Computed values

RbTlPbF4 (I4mm)
functional: r2SCAN
electron effective mass: 0.74 m_e

AgP3O9 (C2221)
functional: r2SCAN
electron effective mass: 4.30 m_e

Sr2MgBi2 (Cmc21)
functional: r2SCAN+rVV10
electron effective mass: 0.22 m_e

C4H6HgN8S2 (P21/c)
functional: r2SCAN+rVV10
electron effective mass: 3.50 m_e

C11H4F3NS (P-1)
functional: r2SCAN+rVV10
electron effective mass: 9.70 m_e

KCuO2 (potassium cuprate(III)) (Cmcm)
functional: r2SCAN
electron effective mass: 1.60 m_e

KHg2InSe4 (I222)
functional: r2SCAN+rVV10
electron effective mass: 0.27 m_e

Pb2ZnPuO8 (C2/m)
functional: r2SCAN
electron effective mass: 2.60 m_e

La2MnCrO6 (P-1)
functional: r2SCAN+U
electron effective mass: 0.96 m_e

Ba2AuSb (Fm-3m)
functional: r2SCAN+rVV10
electron effective mass: 0.20 m_e

C22H12Cl2N2O (P-1)
functional: r2SCAN+rVV10
electron effective mass: 5.50 m_e

Nd2As4O9 (P-1)
functional: r2SCAN
electron effective mass: 2.10 m_e